MgZnO$_{2}$ [Pmc2$_{1}$, No. 26], tungsten dopant on a zinc site, alloy with ordered site occupancies; r²SCAN; net atomic charge of W from Bader analysis, defect charge state +4: 3.08 e; net atomic charge of W from Bader analysis, defect charge state +3: 2.71 e; net atomic charge of W from Bader analysis, defect charge state +2: 2.28 e; net atomic charge of W from Bader analysis, defect charge state +1: 1.81 e; net atomic charge of W from Bader analysis, defect charge state 0: 1.69 e
rhombohedral LaAlO3 [R-3c], W on La's site; r²SCAN; net atomic charge of W from Bader analysis, defect charge state +3: 3.05 e; net atomic charge of W from Bader analysis, defect charge state +1: 2.32 e; net atomic charge of W from Bader analysis, defect charge state 0: 1.92 e
BiSbTe$_{3}$ [P2/m, No. 10], tungsten interstitial defect, alloy with ordered site occupancies; r²SCAN+rVV10; net atomic charge of W from Bader analysis, defect charge state +3: 0.85 e; net atomic charge of W from Bader analysis, defect charge state +2: 0.79 e; net atomic charge of W from Bader analysis, defect charge state 0: 0.52 e
MgZn$_{7}$Se$_{8}$ [F$\bar{4}$3m, No. 216], tungsten dopant on a zinc site, ordered-alloy cell, site 4b, Se coordination number 4, mean interatomic distance to these Se atoms 2.47 Å; r²SCAN; net atomic charge of W from Bader analysis, defect charge state +2: 1.37 e; net atomic charge of W from Bader analysis, defect charge state 0: 0.97 e